Relaxed structures from a DFT study of HCOOH adsorbed on Ru(0001) precovered with 1.3 chd per nm²

They can include metastable forms and reference structures, such as a clean host or a free molecule. Learned potentials proposed many of the starting structures, and made any amorphous part.

A slab (C13H18O2Ru100), relaxed in rev-vdW-DF2 with the first 50 atoms held:
133
Lattice="13.5531 0 0 -6.7765 11.7373 0 0 0 25" pbc="T T F"
Ru 0 1.565 6
Ru 2.711 1.565 6
Ru 5.421 1.565 6
Ru 8.132 1.565 6
Ru 10.842 1.565 6
Ru -1.355 3.912 6
Ru 1.355 3.912 6
Ru 4.066 3.912 6
Ru 6.777 3.912 6
Ru 9.487 3.912 6
Ru -2.711 6.26 6
Ru 0 6.26 6
Ru 2.711 6.26 6
Ru 5.421 6.26 6
Ru 8.132 6.26 6
Ru -4.066 8.607 6
Ru -1.355 8.607 6
Ru 1.355 8.607 6
Ru 4.066 8.607 6
Ru 6.776 8.607 6
Ru -5.421 10.955 6
Ru -2.711 10.955 6
Ru 0 10.955 6
Ru 2.711 10.955 6
Ru 5.421 10.955 6
Ru 1.355 0.782 8.138
Ru 4.066 0.782 8.138
Ru 6.777 0.782 8.138
Ru 9.487 0.782 8.138
Ru 12.198 0.782 8.138
Ru 0 3.13 8.138
Ru 2.711 3.13 8.138
Ru 5.421 3.13 8.138
Ru 8.132 3.13 8.138
Ru 10.843 3.13 8.138
Ru -1.355 5.477 8.138
Ru 1.355 5.477 8.138
Ru 4.066 5.477 8.138
Ru 6.777 5.477 8.138
Ru 9.487 5.477 8.138
Ru -2.711 7.825 8.138
Ru 0 7.825 8.138
Ru 2.711 7.825 8.138
Ru 5.421 7.825 8.138
Ru 8.132 7.825 8.138
Ru -4.066 10.172 8.138
Ru -1.355 10.172 8.138
Ru 1.355 10.172 8.138
Ru 4.066 10.172 8.138
Ru 6.777 10.172 8.138
Ru 9.479 3.905 10.246
Ru 0.007 1.562 10.281
Ru 2.717 1.564 10.266
Ru 5.42 1.564 10.282
Ru 8.13 1.558 10.285
Ru 10.836 1.566 10.302
Ru -1.365 3.919 10.271
Ru 1.361 3.915 10.261
Ru 4.061 3.914 10.276
Ru 6.773 3.912 10.271
Ru -2.713 6.255 10.27
Ru 0.002 6.269 10.26
Ru 2.715 6.26 10.274
Ru 5.415 6.255 10.274
Ru 8.131 6.255 10.288
Ru -4.07 8.617 10.274
Ru -1.359 8.608 10.282
Ru 1.353 8.609 10.273
Ru 4.062 8.615 10.271
Ru 6.77 8.613 10.274
Ru -5.422 10.955 10.261
Ru -2.707 10.957 10.257
Ru 0.003 10.954 10.277
Ru 2.707 10.955 10.284
Ru 5.414 10.951 10.257
Ru 4.104 0.802 12.335
Ru 6.755 0.781 12.337
Ru 12.217 0.769 12.326
Ru 0.027 3.146 12.306
Ru 5.417 3.128 12.341
Ru 8.086 3.127 12.325
Ru 2.726 3.163 12.331
Ru 1.383 5.487 12.324
Ru 4.065 5.472 12.347
Ru 6.739 5.477 12.331
Ru -2.684 7.827 12.342
Ru 0.014 7.84 12.336
Ru 2.711 7.824 12.338
Ru 5.398 7.811 12.33
Ru 8.085 7.802 12.315
Ru 4.063 10.134 12.328
Ru -1.334 10.173 12.344
Ru 1.34 10.151 12.34
Ru 1.358 0.813 12.394
Ru 9.479 0.768 12.417
Ru 10.853 3.178 12.363
Ru -1.312 5.461 12.363
Ru 9.466 5.492 12.395
Ru 6.779 10.119 12.376
Ru -4.086 10.165 12.371
H 12.489 0.636 14.341
C 11.136 3.826 14.446
H -2.775 7.578 14.354
C 7.428 9.841 14.447
C -4.705 10.303 14.45
H 0.821 11.426 14.403
C 2.243 0.002 14.489
C 9.789 4.347 14.491
C -1.342 4.857 14.46
C 1.132 0.906 14.57
O 9.699 0.864 14.594
C 9.513 5.758 14.564
H 3.245 0.396 14.717
H 8.971 3.65 14.726
H -0.362 4.413 14.714
H 7.361 8.767 14.707
H 1.394 1.925 14.879
H 11.305 2.859 14.94
H 8.493 6.001 14.881
H -3.952 9.714 14.992
C -0.216 0.415 15.068
C -2.973 6.712 15.071
C -1.645 6.031 15.392
H -0.823 6.764 15.377
H 5.505 10.277 15.382
C 6.538 10.658 15.391
O 1.067 11.546 15.398
C 8.98 0.441 15.509
H -0.519 1.009 15.951
H -3.356 7.25 15.959
H -1.708 5.634 16.427
H 6.928 10.526 16.423
H 9.285 0.588 16.559

A slab (C13H18O2Ru100), relaxed in rev-vdW-DF2 with the first 50 atoms held:
133
Lattice="13.5531 0 0 -6.7765 11.7373 0 0 0 25" pbc="T T F"
Ru 0 1.565 6
Ru 2.711 1.565 6
Ru 5.421 1.565 6
Ru 8.132 1.565 6
Ru 10.842 1.565 6
Ru -1.355 3.912 6
Ru 1.355 3.912 6
Ru 4.066 3.912 6
Ru 6.777 3.912 6
Ru 9.487 3.912 6
Ru -2.711 6.26 6
Ru 0 6.26 6
Ru 2.711 6.26 6
Ru 5.421 6.26 6
Ru 8.132 6.26 6
Ru -4.066 8.607 6
Ru -1.355 8.607 6
Ru 1.355 8.607 6
Ru 4.066 8.607 6
Ru 6.776 8.607 6
Ru -5.421 10.955 6
Ru -2.711 10.955 6
Ru 0 10.955 6
Ru 2.711 10.955 6
Ru 5.421 10.955 6
Ru 1.355 0.782 8.138
Ru 4.066 0.782 8.138
Ru 6.777 0.782 8.138
Ru 9.487 0.782 8.138
Ru 12.198 0.782 8.138
Ru 0 3.13 8.138
Ru 2.711 3.13 8.138
Ru 5.421 3.13 8.138
Ru 8.132 3.13 8.138
Ru 10.843 3.13 8.138
Ru -1.355 5.477 8.138
Ru 1.355 5.477 8.138
Ru 4.066 5.477 8.138
Ru 6.777 5.477 8.138
Ru 9.487 5.477 8.138
Ru -2.711 7.825 8.138
Ru 0 7.825 8.138
Ru 2.711 7.825 8.138
Ru 5.421 7.825 8.138
Ru 8.132 7.825 8.138
Ru -4.066 10.172 8.138
Ru -1.355 10.172 8.138
Ru 1.355 10.172 8.138
Ru 4.066 10.172 8.138
Ru 6.777 10.172 8.138
Ru 5.416 10.956 10.249
Ru 0.017 1.56 10.279
Ru 2.704 1.561 10.273
Ru 5.425 1.57 10.272
Ru 8.136 1.571 10.28
Ru 10.834 1.569 10.281
Ru -1.354 3.909 10.259
Ru 1.35 3.914 10.257
Ru 4.064 3.92 10.261
Ru 6.783 3.919 10.274
Ru 9.496 3.923 10.26
Ru -2.706 6.254 10.281
Ru -0.007 6.261 10.279
Ru 2.71 6.258 10.281
Ru 5.415 6.26 10.28
Ru 8.13 6.261 10.295
Ru -4.075 8.615 10.28
Ru -1.346 8.61 10.275
Ru 1.348 8.608 10.276
Ru 4.07 8.614 10.271
Ru 6.775 8.614 10.281
Ru -5.419 10.948 10.261
Ru -2.709 10.956 10.267
Ru 0.002 10.955 10.272
Ru 2.71 10.956 10.277
Ru 4.124 0.812 12.318
Ru 6.787 0.784 12.342
Ru 9.461 0.796 12.334
Ru 12.172 0.789 12.326
Ru 0.048 3.131 12.313
Ru 5.411 3.107 12.316
Ru 8.13 3.095 12.328
Ru 10.85 3.123 12.345
Ru 2.73 3.156 12.329
Ru 1.378 5.475 12.332
Ru 4.034 5.481 12.333
Ru 0.036 7.846 12.336
Ru 2.708 7.825 12.334
Ru 5.387 7.824 12.321
Ru 8.107 7.827 12.313
Ru -2.686 7.866 12.338
Ru -4.022 10.193 12.347
Ru -1.336 10.204 12.329
Ru 1.358 10.177 12.34
Ru 4.04 10.159 12.325
Ru 1.405 0.8 12.439
Ru -1.316 5.458 12.424
Ru 6.736 5.465 12.403
Ru 9.482 5.54 12.445
Ru 6.737 10.148 12.466
H 11.919 0.928 14.207
H -2.527 8.231 14.173
C -5.034 11.217 14.349
H 6.593 3.252 14.383
C -2.42 4.544 14.373
H 11.266 3.45 14.522
C 9.783 5.057 14.53
C 9.572 6.476 14.518
C 7.466 10.215 14.513
H -3.986 10.873 14.5
C 1.458 0.872 14.611
C -1.284 5.407 14.595
O 6.57 5.663 14.581
C 6.099 10.63 14.571
H 8.583 6.81 14.845
H 2.315 1.487 14.906
H 9.016 4.366 14.886
H -0.356 4.904 14.89
C -2.839 7.395 14.91
H 7.753 9.224 14.876
H 5.384 9.881 14.923
C 12.543 0.321 14.958
H -0.052 2.233 15.336
H -0.707 7.366 15.305
C 0.195 1.159 15.392
O 6.487 3.527 15.377
C -1.567 6.679 15.366
C 6.461 4.829 15.489
H -3.205 8.065 15.711
H 11.79 0.29 15.768
H -1.687 6.41 16.437
H 0.4 0.939 16.461
H 6.323 5.165 16.53

A slab (C13H18O2Ru100), relaxed in rev-vdW-DF2 with the first 50 atoms held:
133
Lattice="13.5531 0 0 -6.7765 11.7373 0 0 0 25" pbc="T T F"
Ru 0 1.565 6
Ru 2.711 1.565 6
Ru 5.421 1.565 6
Ru 8.132 1.565 6
Ru 10.842 1.565 6
Ru -1.355 3.912 6
Ru 1.355 3.912 6
Ru 4.066 3.912 6
Ru 6.777 3.912 6
Ru 9.487 3.912 6
Ru -2.711 6.26 6
Ru 0 6.26 6
Ru 2.711 6.26 6
Ru 5.421 6.26 6
Ru 8.132 6.26 6
Ru -4.066 8.607 6
Ru -1.355 8.607 6
Ru 1.355 8.607 6
Ru 4.066 8.607 6
Ru 6.776 8.607 6
Ru -5.421 10.955 6
Ru -2.711 10.955 6
Ru 0 10.955 6
Ru 2.711 10.955 6
Ru 5.421 10.955 6
Ru 1.355 0.782 8.138
Ru 4.066 0.782 8.138
Ru 6.777 0.782 8.138
Ru 9.487 0.782 8.138
Ru 12.198 0.782 8.138
Ru 0 3.13 8.138
Ru 2.711 3.13 8.138
Ru 5.421 3.13 8.138
Ru 8.132 3.13 8.138
Ru 10.843 3.13 8.138
Ru -1.355 5.477 8.138
Ru 1.355 5.477 8.138
Ru 4.066 5.477 8.138
Ru 6.777 5.477 8.138
Ru 9.487 5.477 8.138
Ru -2.711 7.825 8.138
Ru 0 7.825 8.138
Ru 2.711 7.825 8.138
Ru 5.421 7.825 8.138
Ru 8.132 7.825 8.138
Ru -4.066 10.172 8.138
Ru -1.355 10.172 8.138
Ru 1.355 10.172 8.138
Ru 4.066 10.172 8.138
Ru 6.777 10.172 8.138
Ru 0.015 1.563 10.276
Ru 2.704 1.563 10.278
Ru 5.426 1.567 10.275
Ru 8.128 1.57 10.287
Ru 10.832 1.568 10.28
Ru -1.354 3.908 10.26
Ru 1.35 3.915 10.256
Ru 4.065 3.918 10.274
Ru 6.782 3.923 10.257
Ru 9.493 3.922 10.264
Ru -2.709 6.253 10.283
Ru -0.008 6.263 10.284
Ru 2.711 6.26 10.277
Ru 5.414 6.261 10.276
Ru 8.132 6.263 10.28
Ru -4.076 8.615 10.262
Ru -1.35 8.619 10.292
Ru 1.348 8.607 10.282
Ru 4.07 8.611 10.259
Ru 6.772 8.617 10.286
Ru -5.418 10.947 10.261
Ru -2.701 10.954 10.28
Ru 0.007 10.958 10.259
Ru 2.717 10.955 10.277
Ru 5.419 10.954 10.25
Ru 9.495 0.812 12.323
Ru 12.173 0.787 12.321
Ru 4.077 0.851 12.305
Ru 0.045 3.135 12.314
Ru 5.427 3.146 12.333
Ru 8.112 3.117 12.322
Ru 10.846 3.121 12.345
Ru 2.731 3.157 12.331
Ru 1.377 5.481 12.333
Ru 4.061 5.478 12.343
Ru 6.734 5.474 12.329
Ru -2.708 7.85 12.323
Ru 0.038 7.794 12.329
Ru 2.717 7.813 12.331
Ru 5.404 7.8 12.333
Ru 8.089 7.805 12.316
Ru -4.062 10.193 12.328
Ru 4.056 10.152 12.316
Ru 1.399 0.801 12.444
Ru 6.786 0.83 12.369
Ru -1.326 5.462 12.421
Ru -1.383 10.195 12.44
Ru 1.408 10.169 12.353
Ru 9.457 5.534 12.459
Ru 6.745 10.153 12.465
H 11.922 0.89 14.214
H -2.632 8.192 14.177
C -0.349 10.971 14.213
C -2.486 4.523 14.368
C -4.999 11.253 14.358
H 6.521 0.331 14.476
H 11.212 3.426 14.504
C 9.713 5.019 14.539
C 9.489 6.434 14.538
C 7.515 10.231 14.509
H -3.948 10.934 14.526
C 1.454 0.901 14.618
C -1.356 5.393 14.594
O -1.417 10.326 14.572
O 0.914 10.363 14.559
C 6.14 10.615 14.579
H 0.714 9.425 14.788
H 2.295 1.539 14.911
H 8.939 4.325 14.877
H -0.426 4.892 14.891
H 8.494 6.754 14.869
C -2.929 7.367 14.923
H 7.82 9.243 14.866
H 5.446 9.849 14.937
C 12.553 0.298 14.969
H -0.8 7.349 15.326
C 0.187 1.159 15.403
H -0.082 2.228 15.354
C -1.655 6.654 15.377
H -3.288 8.042 15.722
H 11.8 0.253 15.778
H -1.776 6.376 16.445
H 0.402 0.939 16.469

A slab (C13H18O2Ru100), relaxed in rev-vdW-DF2 with the first 50 atoms held:
133
Lattice="13.5531 0 0 -6.7765 11.7373 0 0 0 25" pbc="T T F"
Ru 0 1.565 6
Ru 2.711 1.565 6
Ru 5.421 1.565 6
Ru 8.132 1.565 6
Ru 10.842 1.565 6
Ru -1.355 3.912 6
Ru 1.355 3.912 6
Ru 4.066 3.912 6
Ru 6.777 3.912 6
Ru 9.487 3.912 6
Ru -2.711 6.26 6
Ru 0 6.26 6
Ru 2.711 6.26 6
Ru 5.421 6.26 6
Ru 8.132 6.26 6
Ru -4.066 8.607 6
Ru -1.355 8.607 6
Ru 1.355 8.607 6
Ru 4.066 8.607 6
Ru 6.776 8.607 6
Ru -5.421 10.955 6
Ru -2.711 10.955 6
Ru 0 10.955 6
Ru 2.711 10.955 6
Ru 5.421 10.955 6
Ru 1.355 0.782 8.138
Ru 4.066 0.782 8.138
Ru 6.777 0.782 8.138
Ru 9.487 0.782 8.138
Ru 12.198 0.782 8.138
Ru 0 3.13 8.138
Ru 2.711 3.13 8.138
Ru 5.421 3.13 8.138
Ru 8.132 3.13 8.138
Ru 10.843 3.13 8.138
Ru -1.355 5.477 8.138
Ru 1.355 5.477 8.138
Ru 4.066 5.477 8.138
Ru 6.777 5.477 8.138
Ru 9.487 5.477 8.138
Ru -2.711 7.825 8.138
Ru 0 7.825 8.138
Ru 2.711 7.825 8.138
Ru 5.421 7.825 8.138
Ru 8.132 7.825 8.138
Ru -4.066 10.172 8.138
Ru -1.355 10.172 8.138
Ru 1.355 10.172 8.138
Ru 4.066 10.172 8.138
Ru 6.777 10.172 8.138
Ru 5.417 6.262 10.245
Ru -0.008 1.565 10.282
Ru 2.71 1.563 10.277
Ru 5.413 1.567 10.275
Ru 8.135 1.57 10.28
Ru 10.844 1.559 10.284
Ru -1.351 3.912 10.276
Ru 1.35 3.912 10.279
Ru 4.067 3.92 10.267
Ru 6.774 3.923 10.285
Ru 9.481 3.921 10.275
Ru -2.71 6.264 10.268
Ru 0 6.266 10.261
Ru 2.711 6.261 10.292
Ru 8.135 6.251 10.262
Ru -4.071 8.605 10.273
Ru -1.351 8.611 10.275
Ru 1.357 8.611 10.282
Ru 4.058 8.607 10.291
Ru 6.794 8.601 10.279
Ru -5.423 10.96 10.258
Ru -2.711 10.96 10.274
Ru 0.008 10.964 10.264
Ru 2.719 10.959 10.254
Ru 5.418 10.951 10.261
Ru 1.379 0.783 12.335
Ru 4.066 0.784 12.344
Ru 6.74 0.781 12.33
Ru 2.711 3.128 12.338
Ru 5.402 3.11 12.33
Ru 8.086 3.11 12.316
Ru 0.03 3.152 12.336
Ru 10.86 3.169 12.335
Ru 4.053 5.443 12.328
Ru -1.332 5.503 12.331
Ru 1.337 5.457 12.33
Ru -0.018 7.828 12.329
Ru 5.42 7.837 12.321
Ru -2.654 7.859 12.318
Ru -4.048 10.197 12.329
Ru -1.349 10.181 12.333
Ru 1.315 10.191 12.313
Ru 4.093 10.19 12.329
Ru 6.83 10.177 12.31
Ru 12.229 0.767 12.432
Ru 9.541 5.494 12.351
Ru 2.69 7.834 12.4
Ru 8.182 7.842 12.435
Ru 9.459 0.841 12.467
Ru 6.74 5.455 12.467
H 10.811 3.432 14.227
H 5.236 7.98 14.238
C 8.557 6.474 14.323
H 2.596 5.765 14.368
C 4.366 11.516 14.37
C 9.767 0.217 14.534
C 7.493 5.488 14.507
H 9.605 6.113 14.463
H 4.56 10.428 14.508
C 12.234 0.697 14.605
C 9.479 1.618 14.577
C 6.135 5.925 14.586
C 8.303 7.871 14.603
O 2.579 8.161 14.572
H 13.184 0.234 14.896
H 8.473 1.884 14.917
H 7.771 4.49 14.859
H 5.412 5.187 14.945
H -4.376 8.467 14.888
H 2.246 11.218 14.85
C 10.573 2.592 14.976
C 5.837 7.358 14.988
C 11.886 1.935 15.404
H -0.846 2.669 15.354
O 2.517 6.028 15.37
C 7.063 8.167 15.415
H 6.836 9.246 15.382
C 2.485 7.329 15.485
H 10.189 3.23 15.794
H 5.107 7.337 15.818
H 11.789 1.634 16.468
H 2.356 7.666 16.527
H 7.284 7.923 16.475

A slab (C12H16Ru100), relaxed in rev-vdW-DF2 with the first 50 atoms held:
128
Lattice="13.5531 0 0 -6.7765 11.7373 0 0 0 25" pbc="T T F"
Ru 0 1.565 6
Ru 2.711 1.565 6
Ru 5.421 1.565 6
Ru 8.132 1.565 6
Ru 10.842 1.565 6
Ru -1.355 3.912 6
Ru 1.355 3.912 6
Ru 4.066 3.912 6
Ru 6.777 3.912 6
Ru 9.487 3.912 6
Ru -2.711 6.26 6
Ru 0 6.26 6
Ru 2.711 6.26 6
Ru 5.421 6.26 6
Ru 8.132 6.26 6
Ru -4.066 8.607 6
Ru -1.355 8.607 6
Ru 1.355 8.607 6
Ru 4.066 8.607 6
Ru 6.776 8.607 6
Ru -5.421 10.955 6
Ru -2.711 10.955 6
Ru 0 10.955 6
Ru 2.711 10.955 6
Ru 5.421 10.955 6
Ru 1.355 0.782 8.138
Ru 4.066 0.782 8.138
Ru 6.777 0.782 8.138
Ru 9.487 0.782 8.138
Ru 12.198 0.782 8.138
Ru 0 3.13 8.138
Ru 2.711 3.13 8.138
Ru 5.421 3.13 8.138
Ru 8.132 3.13 8.138
Ru 10.843 3.13 8.138
Ru -1.355 5.477 8.138
Ru 1.355 5.477 8.138
Ru 4.066 5.477 8.138
Ru 6.777 5.477 8.138
Ru 9.487 5.477 8.138
Ru -2.711 7.825 8.138
Ru 0 7.825 8.138
Ru 2.711 7.825 8.138
Ru 5.421 7.825 8.138
Ru 8.132 7.825 8.138
Ru -4.066 10.172 8.138
Ru -1.355 10.172 8.138
Ru 1.355 10.172 8.138
Ru 4.066 10.172 8.138
Ru 6.777 10.172 8.138
Ru 5.416 6.26 10.248
Ru -0.008 1.566 10.282
Ru 2.709 1.564 10.278
Ru 5.414 1.566 10.276
Ru 8.134 1.569 10.281
Ru 10.844 1.558 10.284
Ru -1.349 3.914 10.278
Ru 1.349 3.91 10.28
Ru 4.065 3.918 10.266
Ru 6.773 3.923 10.287
Ru 9.481 3.923 10.275
Ru -2.71 6.264 10.271
Ru 0.001 6.262 10.274
Ru 2.71 6.262 10.278
Ru 8.134 6.252 10.262
Ru -4.071 8.605 10.275
Ru -1.353 8.612 10.273
Ru 1.358 8.613 10.28
Ru 4.055 8.61 10.279
Ru 6.793 8.603 10.278
Ru -5.424 10.959 10.259
Ru -2.71 10.957 10.276
Ru 0.005 10.962 10.26
Ru 2.719 10.962 10.263
Ru 5.421 10.952 10.26
Ru 1.379 0.78 12.335
Ru 4.063 0.782 12.344
Ru 6.737 0.78 12.329
Ru 2.71 3.128 12.337
Ru 5.404 3.102 12.33
Ru 8.089 3.11 12.317
Ru 0.029 3.152 12.34
Ru 10.86 3.17 12.336
Ru -1.336 5.505 12.332
Ru 1.356 5.481 12.342
Ru 4.039 5.463 12.324
Ru 9.532 5.499 12.349
Ru 0.009 7.826 12.34
Ru 2.685 7.835 12.334
Ru 5.395 7.832 12.324
Ru -2.656 7.857 12.322
Ru -4.048 10.197 12.331
Ru -1.346 10.178 12.336
Ru 1.337 10.162 12.327
Ru 4.074 10.163 12.346
Ru 6.824 10.176 12.313
Ru 12.23 0.77 12.424
Ru 8.179 7.842 12.439
Ru 9.458 0.842 12.464
Ru 6.738 5.453 12.458
H 10.856 3.471 14.212
H 5.124 7.955 14.201
C 8.51 6.52 14.352
C 4.323 11.544 14.365
C 9.736 0.273 14.538
C 7.458 5.515 14.509
H 9.557 6.178 14.51
H 4.492 10.45 14.498
C 12.213 0.698 14.597
C 9.48 1.68 14.562
C 6.089 5.924 14.565
C 8.219 7.91 14.613
H 13.152 0.214 14.89
H 8.479 1.972 14.898
H 7.745 4.522 14.867
H 5.376 5.171 14.913
H -4.481 8.528 14.913
H 2.2 11.293 14.862
C 10.595 2.631 14.956
C 5.751 7.351 14.953
H -0.823 2.663 15.338
H 6.702 9.265 15.337
C 11.893 1.947 15.39
C 6.952 8.192 15.391
H 10.223 3.28 15.771
H 4.997 7.316 15.761
H 11.787 1.654 16.456
H 7.156 7.972 16.459
